Calculated properties

crystal & space group & case & method & remark & result \\
\hline
ZnFeO2 & P4/mmm & - & DFT-r2SCAN & - & ΔH_f -1.31 eV per atom \\
S3 Sb2 & R3̄m, rhombohedral & - & PBE+D3 & - & lowest zone-center optical phonon frequency (negative if imaginary) 57.55 1/cm \\
Co1 Ni1 Ru1 Si6 & P3m1, trigonal & +1.5% (101̄0) biaxial strain, out-of-plane dimension fixed & DFT-PBEsol & - & average distance from each atom to its closest neighbor 2.332 Å; minimum first-shell distance around Si 2.283 Å; distance from Si to its farthest first-shell neighbor 3.007 Å \\
Fe1 Li2 Ni1 O4 & I4̄m2, tetragonal & - & vdW-DF-cx & doubtful: it includes the strain energy of another functional's geometry & ΔH_f -1.62 eV per atom \\
TlGaBi2 & P-4m2 & - & MACE-MPA-0 (machine-learned potential) & doubtful & mean atomic volume 29.8 Å3/atom \\
Ag2 Cl5 Cs3 & P4/mmm, tetragonal & - & DFT (LDA) & - & electron effective mass m* 0.41 m_0 \\
Al1 As1 In1 P1 & Pmm2, orthorhombic & lattice fixed to that of InAlPSb & WC & doubtful: the gap is so narrow that the bands may be crossed or inverted & calculated minimum direct band gap 0.088 eV \\
LaBi2 & Cmce & - & LAK & - & calculated E_g 0.00 eV \\
Ca1 Hf2 O6 Sr1 & P4/mmm, tetragonal & - & DFT-PBEsol & - & ΔH_f -3.41 eV per atom \\
Br1 Nb1 Sb1 & P6̄m2, hexagonal & - & PET-MAD-S 1.6 (machine-learned potential) & doubtful: it includes the strain energy of another functional's geometry & ΔH_f -0.40 eV per atom \\
AgPdSn & I4/mmm & - & DFT-PBE & doubtful: it includes the strain energy of another functional's geometry & ΔH_f -0.23 eV per atom \\
Na3As-type Li₃P & - & - & HSE06@PBE & - & calculated E_g 1.37 eV \\